Compound & Symmetry & Case & Theory & Remark & Result \\
\hline
Sr4Ca2SSe3Te2 & C2/m & - & HSE06 & - & volume 31 Å³ per atom \\
SrSnF6 & P312 & Pb substituting for Sn, 1 in 6 & HSE06 & - & cell length a 5.574 Å; length of lattice vector c 5.311 Å; avg. dopant–NN distance (6 neighbors) 2.062 Å; change in cell volume per atom 0.976 % \\
RhNi3Pd2 & P4/mmm & - & r2SCAN & - & near-Fermi-level density of states (DOS, window half-width ≈ 0.4 eV) 1.082 states/eV per atom; spin polarization near the Fermi level -60.06 %; maximum atom-resolved spin moment 0.992 Bohr magnetons \\
triclinic Ga$_3$NiCa$_3$ & #2 & Fe substitutional on Ni (FeNi), substituted fraction x = 1/4 & HSE06 & doubtful & ΔE$_{sub}$ 0.9 eV \\
tetragonal Al$_3$InZn$_4$Sr$_2$ & #115 & neutral Sr self-interstitial (Sr$_{\mathrm{i}}$), supercell of 30 atoms & r2SCAN & - & largest atomic shift in the host crystal 2.075 Å \\
rhombohedral Hf$_5$S$_8$ & #166 & Se substitutional on S (SeS) (3-fold site), substituted fraction x = 1/16 & vdW-DF-C09 & - & near-Fermi-level density of states (DOS, window half-width ≈ 0.4 eV) 0.322 states/eV per atom \\
monoclinic Zr$_2$HfCa$_3$N$_6$(100) slab & #12 & slab thickness = 21.1 Å & r2SCAN+rVV10 & - & surface energy per unit area 1.3 J/m2 \\
hexagonal Co$_6$TaSi$_6$(10$\bar{1}$1) slab & #191 & slab thickness = 3.6 Å & HISS & - & near-Fermi-level density of states (DOS, window half-width ≈ 0.2 eV) 0.220 states/eV per atom \\